First-principles data

(223)-oriented Co surface (Fm-3m), unreconstructed (111) vicinal
functional: r2SCAN+rVV10 on rescaled PBEsol geometries
remark: not checked against measurements
work function: 4.87 eV
expt.: Co (fcc, Fm-3m): work function = 5 eV

pseudomorphic monolayer of Ru on W(110)
functional: RPBE
remark: the clean slab's structure differs between functionals; the added element's arrangement is assumed
work function: 4.20 eV